DFT results

compound, symmetry, functional, remark, highest Γ-point phonon frequency [1/cm]
ordered Hf0.5Zr0.5TaSi, I4mm, PBEsol, without LO-TO splitting, 363